{"compound": "kyanite (Al2SiO5)", "method": "r2SCAN+rVV10", "net moment [μB per atom]": 0.00}
{"compound": "CsRbNi12In14", "space_group": "P2/m", "method": "r2SCAN+rVV10", "net moment [μB per atom]": 0.00}
{"compound": "HfS2 (hafnium disulphide)", "space_group": "P6_3mc", "method": "r2SCAN+D4", "net moment [μB per atom]": 0.00}
{"compound": "Sc3ZrN", "space_group": "R3m", "method": "DFT-r2SCAN", "remark": "the magnetic order is undecided", "net moment [μB per atom]": 0.20}
{"compound": "MgNiZrTi3O10", "space_group": "P-1", "method": "DFT-HSE06", "net moment [μB per atom]": 0.00}
{"compound": "AlTa3N4", "space_group": "P6_3/mmc", "method": "DFT-r2SCAN", "net moment [μB per atom]": 0.00}
{"compound": "KLiWO4", "space_group": "Cc", "method": "DFT-r2SCAN", "net moment [μB per atom]": 0.00}
{"compound": "Ca8Pt", "space_group": "Fm-3m", "method": "DFT-r2SCAN", "net moment [μB per atom]": 0.00}
{"compound": "ThMgPN", "space_group": "P4/nmm", "method": "DFT-r2SCAN", "net moment [μB per atom]": 0.00}
{"compound": "BaCuO2 (barium cuprate)", "space_group": "P4_2/mmc", "method": "r2SCANh", "net moment [μB per atom]": 0.00}
{"compound": "KAsTe", "space_group": "R-3m", "method": "DFT-r2SCAN", "net moment [μB per atom]": 0.00}
{"compound": "Mg30HgZnSe32", "space_group": "Pm-3m", "method": "r2SCAN+rVV10", "net moment [μB per atom]": 0.00}